crystal; symmetry; case; theory; remark; result
the aqueous cleavage of the Hf-O bond of Hf(OH)3-OHf(OH)3 (a cluster model of HfO2) by F⁻; -; 4 further explicit waters, etchant at 1 mol/L, a path on which the metal first binds the new group; r2SCAN-D4/SMD//B3LYP-D4; "this method missed its lab check; includes the metal's uptake of water; the metal may hold too few waters; forms with a further bridge, which can be much lower, were left out"; "G(reactant complex) − G(separated reactants) at 25 °C -98.8 kJ mol⁻¹; relative Gibbs energy of TS1 (Hf-F formation, 25 °C, separated reactants taken as zero) -71.0 kJ mol⁻¹; G(intermediate) − G(separated reactants) at 25 °C (bond intact, new non-aqua ligand on the metal) -137.5 kJ mol⁻¹; Gibbs free energy of TS2 (Hf–O bond cleavage) relative to the separated reactants at 25 °C -86.1 kJ mol⁻¹; Gibbs free energy of the product complex relative to the separated reactants at 25 °C -121.5 kJ mol⁻¹"
amorphous InGaZnO_x (In/Ga/Zn molar ratio 2/1/1); -; "O atom (bonded to 3 In and 1 Ga; 2.51 Å from the defect) at an O vacancy (charge +2; the missing O was bonded to 1 In, 2 Ga and 1 Zn; nearest metals In at 1.9 Å, Ga at 2.2 Å, Zn at 2.2 Å, Ga at 2.3 Å and Zn at 2.9 Å)"; HSE06 on r2SCAN geometries; "such values missed their lab check; a learned potential made the glass"; nuclear quadrupole coupling constant C_Q of ¹⁷O 4.74 MHz
amorphous Ga2O3; -; "O atom (bonded to 2 Ga; to 3 Ga without the defect; 1.44 Å from the defect) at an O vacancy holding two H (charge +2; as one H on metal and a hydroxyl; the missing O was bonded to 3 Ga; nearest metals Ga at 1.8 Å, Ga at 1.8 Å, Ga at 2.3 Å, Ga at 2.9 Å and Ga at 3.3 Å)"; DFT-r2SCAN; "not checked against measurements; a learned potential made the glass; without the cell's charged background, about 0.2 eV higher per unit of positive charge; with the core hole its sign may differ"; "O 1s BE shift (initial state only) vs. mean O BE of the defect-free film -0.30 eV; initial-state ΔBE(O 1s) vs. the same atom without the defect 0.22 eV"
fluorinated alpha-Al2O3(0001), 15.3 F/nm²; -; ligand transfer F* + BI3 → I* + BFI2, which hands I to a top Al atom (originally bonded to 3 O and 3 F), 1.37 nm² surface cell; r2SCAN+rVV10; "a surface atom is also pulled from its site; the product has a lower form"; bond length of the newly formed I–Al bond in the product state 2.42 Å
a-SiO2 carrying 2.1 trimethylsilyloxy groups and 2.1 OH per square nanometre; -; "I atom (bonded to Hf; one of 4 alike) of intact adsorbed HfI4, surface concentration Γ = 0.69 nm⁻²"; r2SCAN ΔSCF on r2SCAN+rVV10 geometries; "its lab check passed, but had no case like this; one small patch, and a learned potential made the glass; the surface is metastable, as it has a lower form"; binding energy Eb of the iodine 3d5/2 level with respect to the vacuum level of the surface without adsorbates (calibrated to one measured line) 623.80 eV
asymmetric-dimer Si0.5Ge0.5(100)-p(2×2) dosed from the pristine state to 13.1 adsorbed O per nm²; -; removal of one surface atom as SiO(g), 1.23 nm² surface cell; RPBE//r2SCAN+rVV10; "not checked against measurements; a rebuilt layer, which a real surface needn't reach; an upper bound; one random arrangement of the alloy"; E_removal (easiest site found, any ligands from the surface) 4.04 eV
ZrHfO4; #7; silicon on the hafnium site neighboring an oxygen vacancy, O site, 2 Hf + 1 Zr neighbours at a mean 2.11 Å, net moment 0 μB at charge 0 and 1 μB at charge -1, metastable form at charge 0; DD-r2SCAN; such values missed their lab check; "vertical PL energy, conduction band electron captured by the defect at q = 0 0.23 eV; vertical defect-to-conduction-band transition energy, initial charge -1 2.42 eV"
a 4-atom Sb cluster on bare InP(110); -; lowest flat-lying form; r2SCAN+rVV10; -; "smallest Sb-Sb separation within the cluster 2.90 Å; minimum distance to surface P atoms 2.53 Å; Σq_Bader over the cluster atoms 0.24 e; μ_spin(cluster), Hirshfeld 0.0 μ_B; cluster/support interaction energy with the isolated cluster kept at its adsorbed geometry (positive for attraction) 5.73 eV"